First-principles data

| crystal | system | theory | remark | E$_B$(O 1s) (adsorbate-free surface E$_{vac}$ = 0, calibrated to one experimental line) [eV] | O 1s chemical shift referenced to the substrate's own O 1s line [eV] |
|---|---|---|---|---|---|
| α-cristobalite SiO2(101) with 4.9 single silanols per nm² | O atom (in C8H24GeO2SbSi2; bonded to C and Ge; accepting an H bond from O; one of 2 alike) of the adsorbed product of the step O-Ge(OMe)3* + Sb(SiMe3)3 → O-Ge(OMe)2(Sb(SiMe3)2)* + SiMe3(OMe) (earlier: Ge(OMe)4 binds at O-H and loses OMe as MeOH), coverage 0.61 per nm² | HSE06 ΔSCF on r²SCAN+rVV10 geometries | its lab check passed, but had no case like this; the product may have lower forms; less sure, as electrons probably drifted into a level that the hole pulls down | 537.58 | -0.37 |